Simulation summary

| Compound | System | Method | Remark | Isotropic part of the ⁴⁷Ti hyperfine tensor [MHz] | ⁴⁷Ti anisotropic hyperfine coupling b (A∥ = a + 2b) [MHz] |
|---|---|---|---|---|---|
| rutile (titanium dioxide) | Ti-site vanadium, charge 0, spin 1/2, about C2v symmetry, nucleus: Ti with 6 O at 1.90 to 2.01 Å, 2.92 Å from the atom with the most spin, mean of 2 alike | DD-PBE0 on HSE06 geometries | hardly checked against measurements for such a metal; its structure isn't quite that of the measured centre | -5.60 | 0.14 |